Computed values

crystal	space group	theory	lightness (L*)	color coordinate a*	CIE b*	C*<sub>ab</sub>
La<sub>3</sub>BiNSe	P2<sub>1</sub>/m	r2SCAN+rVV10	62	0.00	-1	1